With DD-PBE0 on HSE06 geometries, we obtain for N substituting for O complexed with C substituting for O in monoclinic zirconia (charge state +2, total spin 1/2, O sites with CN = 3 (avg. O–Zr 2.09 Å) and CN = 3 (avg. 2.09 Å), point group ≈ C1) a total spin-up minus spin-down population of the C atoms of 0.38 electrons, a total spin-up minus spin-down population of the N atoms of 0.20 electrons, a total spin-up minus spin-down population of the O atoms of 0.15 electrons and a total spin-up minus spin-down population of the Zr atoms of 0.27 electrons.